Simulation summary

[DFT-HSE06] GaMg2Rh4Si (P4/mmm): calculated band gap Eg = 0.00 eV
[DD-RSH-CAM] Al4GaP5 (I-4): calculated band gap Eg = 2.35 eV